A substitutional niobium impurity at the hafnium site (Nb_Hf) (site 2 of 2) in C₄Hf₃Ti (space group P1̄) (1 of 12 replaced) was studied in r2SCAN, where its density of states within about 0.4 eV of the Fermi energy equals 0.144 states/eV per atom.

Within PBEsol, a neutral Mg vacancy in Au3Mg2 (space group P-3m1) (30-atom cell) is found to have a density of states within about 0.4 eV of the Fermi energy of 0.310 states/eV per atom.

A substitutional bismuth impurity at the molybdenum site (Bi_Mo) in MoTe₄Ti (space group P6̄m2) (1 of 4 replaced) was studied in PBEsol, where its density of states within about 0.4 eV of the Fermi energy equals 0.680 states/eV per atom.

P substituting for Te in RhTe2 (space group Pa-3) (1 in 16) was studied in AM05, where its density of states within about 0.4 eV of the Fermi energy equals 0.594 states/eV per atom.